DFT results

Q: What does HSE06 give for Cs2Li4Ac2BiSb3 (Cm)?
A: The mean bond length between the Cs site and its 12 nearest neighbours is 4.024 Å.